Q: What does r2SCAN give for the (11-20) face of Ni4RhGaAl4 in R3m (remark: on (11−20), next to Ni and Rh)?
A: The energy of H2's fragments side by side in r2SCAN is -0.65 eV.

Q: What does r2SCAN give for the (010) face of Pr5InAs4 in Cmcm (remark: on the Pr side of (010), next to Pr)?
A: The energy of H2's fragments side by side in r2SCAN is -1.00 eV.

Task: estimate the r2SCAN result for the (111) surface of RbWO3 in Fd-3m (remark: on the first side of (111), next to W).
Answer: energy of H2's fragments side by side in r2SCAN -1.11 eV

Task: estimate the r2SCAN result for the (01-12) surface of BaMnO2 in P3121 (remark: on (01−12), next to Mn and O).
Answer: energy of H2's fragments side by side in r2SCAN -0.54 eV

Task: estimate the r2SCAN result for the (105) face of ThCoGe2 in Immm (remark: on (105), next to Co and Th).
Answer: energy of H2's fragments side by side in r2SCAN -0.60 eV

Task: estimate the r2SCAN result for the (0001) surface of Hf4TlC2Bi3 in P-3m1 (remark: on (0001), next to Bi and Tl).
Answer: energy of H2's fragments side by side in r2SCAN 1.68 eV

Q: What does r2SCAN give for the (010) face of CrB-type ScSi in Cmcm (remark: on (010), next to Sc)?
A: The energy of H2's fragments side by side in r2SCAN is -0.21 eV.

Task: estimate the r2SCAN result for the (001) face of LiV4O10 in C2/m (remark: on (001), next to O and V).
Answer: energy of H2's fragments side by side in r2SCAN 1.14 eV

Q: What does r2SCAN give for the (001) face of BaTiN2 in Pbca (remark: on (001), next to N and Ti)?
A: The energy of H2's fragments side by side in r2SCAN is -1.91 eV.

Task: estimate the r2SCAN result for the (010) face of Ni3Ir2Zn4GeSb in Cmmm (remark: on (010), next to Ge).
Answer: energy of H2's fragments side by side in r2SCAN -0.04 eV

Q: What does r2SCAN give for the (001) face of CsTa9GaTe4 in P4/mmm (remark: on (001), next to Cs and Ta)?
A: The energy of H2's fragments side by side in r2SCAN is 1.55 eV.

Task: estimate the r2SCAN result for the (001) face of Ti8Mn2Fe3Ir3Pb2 in I4/mmm (remark: on (001), next to Mn and Ti).
Answer: energy of H2's fragments side by side in r2SCAN 0.53 eV

Q: What does r2SCAN give for the (001) face of RhPd2Au3Be4 in Amm2 (remark: on the RhAu side of (001), next to Au and Rh)?
A: The energy of H2's fragments side by side in r2SCAN is -0.69 eV.

Q: What does r2SCAN give for the (010) face of ZrPdAgAu in Pmn21 (remark: on (010), nearest to Au)?
A: The energy of H2's fragments side by side in r2SCAN is -0.42 eV.

Task: estimate the r2SCAN result for the (10-11) surface of Mo3Te4 in R-3 (remark: on (10−11), next to Mo and Te).
Answer: energy of H2's fragments side by side in r2SCAN 0.22 eV

Q: What does r2SCAN give for the (210) face of Ba2MnO3 in Pnma (remark: on (210), next to Ba and Mn)?
A: The energy of H2's fragments side by side in r2SCAN is -0.11 eV.

Task: estimate the r2SCAN result for the (110) surface of Zn15PtTe16 in I-42m (remark: on the Zn3PtTe4 side of (110), next to Pt).
Answer: energy of H2's fragments side by side in r2SCAN -0.51 eV

Q: What does r2SCAN give for the (0001) face of ScGa2O2 in R-3m (remark: on (0001), next to Ga)?
A: The energy of H2's fragments side by side in r2SCAN is 0.81 eV.

Task: estimate the r2SCAN result for the (111) surface of LiRhCdSn in F-43m (remark: on the Cd side of (111), next to Rh).
Answer: energy of H2's fragments side by side in r2SCAN -0.47 eV

Q: What does r2SCAN give for the (131) surface of Na3Mg2SbO6 in C2/m (remark: on (131), nearest to Na and O)?
A: The energy of H2's fragments side by side in r2SCAN is 0.26 eV.

Q: What does r2SCAN give for the (001) face of Y3Bi2O in P4/nmm (remark: on (001), next to Y)?
A: The energy of H2's fragments side by side in r2SCAN is 0.63 eV.

Task: estimate the r2SCAN result for the (0001) face of Ba13W10O39 in R-3m (remark: on the second side of (0001), next to O).
Answer: energy of H2's fragments side by side in r2SCAN 1.72 eV

Q: What does r2SCAN give for the (101) face of LiNiSn in Pnma (remark: on (101), next to Ni)?
A: The energy of H2's fragments side by side in r2SCAN is -0.87 eV.

Q: What does r2SCAN give for the (01-11) face of Ni2GaAlSi in P3m1 (remark: on the Al side of (01−11), next to Al and Ni)?
A: The energy of H2's fragments side by side in r2SCAN is -0.18 eV.

Q: What does r2SCAN give for the (0001) face of Sc2CBi in R-3m (remark: on the Sc side of (0001), next to Sc)?
A: The energy of H2's fragments side by side in r2SCAN is -2.01 eV.

Task: estimate the r2SCAN result for the (01-18) face of Ca16Bi12Sc15TaS20 in R3m (remark: on the Ca7Bi4Sc5S10 side of (01−18), next to Sc).
Answer: energy of H2's fragments side by side in r2SCAN 1.09 eV

Q: What does r2SCAN give for the (001) face of TiPt2Zn in Pmmn (remark: on (001), next to Pt and Ti)?
A: The energy of H2's fragments side by side in r2SCAN is -0.45 eV.

Task: estimate the r2SCAN result for the (001) face of Ni26Bi15S16 in Pm (remark: on the Ni5S8 side of (001), next to Ni).
Answer: energy of H2's fragments side by side in r2SCAN -0.32 eV

Q: What does r2SCAN give for the (130) face of BaZnO2 in Cmcm (remark: on (130), next to O and Zn)?
A: The energy of H2's fragments side by side in r2SCAN is -0.78 eV.

Task: estimate the r2SCAN result for the (001) face of ThCo2Si2 in I4/mmm (remark: on the Th side of (001), next to Si and Th).
Answer: energy of H2's fragments side by side in r2SCAN -0.58 eV

Q: What does r2SCAN give for the (0001) surface of In2Ta3S6 in P-62m (remark: on (0001), next to In)?
A: The energy of H2's fragments side by side in r2SCAN is 0.92 eV.

Task: estimate the r2SCAN result for the (100) surface of Ba4WO7 in C2/c (remark: on (100), next to Ba and O).
Answer: energy of H2's fragments side by side in r2SCAN -0.53 eV